* Eu(SCN)2 [C2/c]: r²SCAN electron effective mass m* 2.00 m₀
* monoclinic C15H12S8 [P2_1/c, monoclinic]: r²SCAN+rVV10 shifted to the HSE06 gap n (E ∥ b, λ = 589 nm) 1.87, refractive index at 589 nm in a direction 32° from the a axis 2.18, refractive index at 589 nm at 31° to the c axis 2.24